First-principles data

At the DFT-PBE level, RuReV2 (#225) (at the lattice parameters of Ta2ReRu) (remark: doubtful) shows a net magnetic moment μ of 0.04 Bohr magnetons per atom.
At the DFT-PBEsol level, WCu2Na2O6 (#12) shows a net magnetic moment μ of 0.00 Bohr magnetons per atom.